Calculated properties

Task: estimate the r2SCAN+rVV10 result for KCl₃ [Pnma].
Answer: magnetic moment per atom 0.00 μ_B/atom

Q: What does GGA-PBE give for LiHfGe (001) [P4/nmm]?
A: The work function is 2.23 eV.